Within r²SCAN, Hf3Rh4Ge2Si2 in Immm is found to have an ε_2 at 3 eV excluding the intraband (Drude) term of 14 and an ε_2 at 5 eV excluding the intraband (Drude) term of 9.1.
Within r2SCAN+rVV10, TlAuBr₃ in Cmc2₁, No. 36 is found to have a ⟨q_Bader⟩(Tl) of 0.73 e, a ⟨q_Bader⟩(Au) of 0.39 e and a ⟨q_Bader⟩(Br) of -0.37 e.
CsTlMnCl₄ in P2₁/m, No. 11 was studied in HSE, where its max. abs. magnetic moment per Mn atom (within atomic spheres) equals 4.29 Bohr magnetons.
Within r2SCAN shifted to the HSE06 gap, scheelite-type AgReO₄ is found to have a RI at 589 nm (polarization ⊥ c) of 2.27 and a refractive index at 589 nm for light polarized along c of 2.23.
HfHTeBr in R3m, No. 160 was studied in r2SCAN+rVV10 shifted to the HSE06 gap, where its calculated absorption onset energy minus bandgap equals 0.40 eV, its threshold energy for direct absorption of 10 per micrometer equals 2.66 eV, its α_dir(589 nm) equals 0.00 per μm and its maximum theoretical PV efficiency for a 0.5-micrometer-thick absorber (direct absorption only) equals 9.5 %.
Within r²SCAN, Pd₁₅Cu₄In in P4/mmm, No. 123 is found to have an absorption cross section per particle volume (C_abs/V) for a small sphere immersed in water, 400 to 700 nm of 18 μm²/μm³ and an absorption cross section per particle volume (C_abs/V) for a small sphere immersed in water, 700 to 1350 nm of 3.8 μm²/μm³.
Sc₅RhPt₂ in Pbam, No. 55 was studied in r²SCAN, where its wavelength at the reflectance minimum equals 440 nm and its reflectivity at the bottom of the spectral dip equals 39 %.
Within r2SCAN+rVV10, K₂RaSnTe₄ in I-42m, No. 121 is found to have an occupation n_3p per K atom of 6.0, a normalized first moment of the occupied K 3p projected density of states about the VBM of -13.69 eV, an occupation n_5s per Sn atom of 1.4, a normalized first moment of the occupied Sn 5s projected density of states about the VBM of -7.42 eV, an occupation n_5p per Sn atom of 2.3 and an occupation n_5s per Te atom of 1.8.